| crystal | system | theory | remark | result |
|---|---|---|---|---|
| W in place of one Ir atom 2.3 Å below the Al/Ir-terminated IrAl(110) surface | - | BEEF-vdW on rescaled rev-vdW-DF2 geometries | the same calculation in rev-vdW-DF2 missed its lab check on pure metals | substitution energy of W for Ir relative to bulk W and bulk Ir 2.95 eV; energy change on moving the impurity to this site from an equivalent site 4.4 Å below the surface -0.01 eV |
| bare cubic TaN(100), distorted | surface Ta atom (bonded to H and 5 N; 0.5 Å below the adsorbate-free surface's top heavy atom; one of 3 alike) beside reacted trisilylamine (split into SiH2 (on N and Ta), 3 × H (on Ta) and H4NSi2 (on N and Ta)), coverage 0.65 per nm² | r2SCAN+rVV10 | the thin slab distorts; the surface is metastable, as it has a lower form; other products may be lower | r(Ta-H) 1.78 Å; d_min(Ta–N) 2.19 Å; maximum bond distance r_max(Ta–N) 2.39 Å |
| a-InGaO (In:Ga = 1:2) | O atom (bonded to 1 In and 2 Ga; 3.27 Å from the defect) at interstitial H (charge -1; as H on metal; nearest metals Ga at 1.5 Å, Ga at 2.2 Å, Ga at 2.8 Å, Ga at 3.1 Å and Ga at 3.7 Å) | DFT (r2SCAN) | not checked against measurements; a learned potential made the glass; usually not the lowest form at this charge; includes a lasting rearrangement of the glass; without the cell's charged background, about 0.2 eV higher per unit of positive charge; with the core hole its sign may differ | initial-state O 1s core-level binding energy shift relative to the O average in the defect-free film -0.62 eV; initial-state oxygen 1s core-electron binding energy minus that of the same atom without the defect -0.10 eV |
| anatase TiO2 with 2 Ga for Ti and 1 W for Ti in 16 formula units | lowest arrangement found, stress-free, space group P-4m2, the ideal anatase cell's axes a ≤ b | PBEsol on r2SCAN+rVV10 geometries | this method missed its lab check | a-axis high-frequency permittivity ε_∞ 6.42; high-frequency dielectric constant along b 6.42; optical-frequency dielectric constant for E ∥ c 5.93 |
| reaction between adsorbed Al(N(CH3)2)3 and adsorbed TiBr4 yielding Al(N(CH3)2)3Br and TiBr3 adsorbates on aluminum-terminated Al3Ti(110) | - | harmonic transition-state theory on r2SCAN+rVV10//rev-vdW-DF2 | the same calculation in rev-vdW-DF2 missed its lab check on barriers; may include the slab's own magnetism; the program warned about an electronic state | log10 of the forward rate coefficient in s⁻¹ per surface site at 200 °C, for unit coverages of the reactants 0.3; log10 of the forward rate coefficient in s⁻¹ per surface site at 300 °C, for unit coverages of the reactants 2.5; log10 of the forward rate coefficient in s⁻¹ per surface site at 400 °C, for unit coverages of the reactants 4.2; log₁₀(k_−1/s⁻¹), reverse step, per site with θ = 1 for each reacting adsorbate, T = 300 °C 7.1 |
| a-InGaO (In:Ga = 2:1) | In atom (bonded to 6 O; 3.98 Å from the defect) at an O vacancy holding one H (charge +1; as H on metal; the missing O was bonded to 3 In and 1 Ga; nearest metals In at 2.1 Å, Ga at 2.1 Å, In at 2.4 Å, In at 2.6 Å and In at 3.3 Å) | DFT (r2SCAN) | such values missed their lab check, which had only other elements; a learned potential made the glass | QCC C_Q for In-115 -79 MHz; EFG asymmetry parameter η 0.89 |
| CO2 on the (111) surface of nickel | - | r2SCAN+rVV10//rev-vdW-DF2 | the same calculation in rev-vdW-DF2 missed its lab check | E_ad (negative = bound) -0.22 eV; formation energy relative to H2O(g), CH4(g) and H2(g) 2.10 eV |
| amorphous HfO2 on monolayer WSe2 | Hf atom (bonded to 7 O at 1.98 to 2.34 Å; 2.0 Å from the defect's centre; 2.9 Å into the amorphous HfO2 from the interface) at an O dangling bond (backed by two Hf) (charge -1; 1.6 Å into the amorphous HfO2 from the interface) in a stack | PBEsol ΔSCF on HSE06+D3(BJ) geometries | atoms' shifts narrowly missed their lab check; one small model of the interface; the frozen core made Hf's shifts 21% too large in test molecules | ΔBE (Hf 4f, same atom, with defect minus without) -0.55 eV; initial-state component of the Hf 4f CLS vs. the same atom in the defect-free cell -0.55 eV; final-state relaxation contribution to the Hf 4f BE shift vs. the same atom with no defect 0.00 eV |